DFT results

1. PdPt₇Se₈ (Pm): DFT-LDA (remark: doubtful: it includes the strain energy of another functional's geometry) energy relative to the composition-weighted average of PdSe and PtSe in their P42/m forms -0.716 meV/atom
2. Pd5Pt3Se8 (P1): DFT-LDA (remark: doubtful: it includes the strain energy of another functional's geometry) energy relative to the composition-weighted average of PdSe and PtSe in their P42/m forms -2.001 meV/atom